Simulation summary

formula; system; method; remark; final-state relaxation term in BE(Zn 2p3/2) − BE(substrate Zn 2p3/2) [eV]
hydroxylated wz-ZnO(0001) (5.6 μ-OH nm⁻²); "surface Zn atom (bonded to 4 O; 1.2 Å below the adsorbate-free surface's top heavy atom; one of 5 alike) beside reacted SiHMe3 (split into C3H9Si (on O) and H (on Zn)), coverage = 0.92/nm2"; r2SCAN ΔSCF on r2SCAN+rVV10 geometries; "its lab check passed, but had no case like this; the slab has an unscreened polarization field; other products may be lower"; 0.25